DFT results

Within DFT (PBEsol), CrZrCN(11-20) (R3m, no. 160) (6.3 Å film) (remark: not the ground state) is found to have an electronic density of states near the Fermi level (within about 0.2 eV) of 0.593 states/eV per atom, a spin polarisation in the vicinity of the Fermi level of -5.75 % and a largest local spin magnetic moment μ_spin of 1.118 μB.